First-principles data

| Compound | System | Method | Remark | ΔEB(Ga 1s, initial state) with respect to the pristine-film Ga average [eV] | Ga 1s binding energy shift without final-state effects, relative to the same atom in the absence of the defect [eV] |
|---|---|---|---|---|---|
| a-InGaZnO4 at a low density of 5.24 g/cm³ | Ga atom (bonded to 4 O; 3.79 Å from the defect) at an O vacancy (charge +2; the missing O was bonded to 1 In and 2 Zn; nearest metals Zn at 2.2 Å, In at 2.4 Å, Zn at 3.0 Å, Ga at 3.1 Å and Ga at 3.2 Å) | r²SCAN | not checked against measurements; a learned potential made the glass; without the cell's charged background, about 0.2 eV higher per unit of positive charge; with the core hole its sign may differ | 0.59 | 0.17 |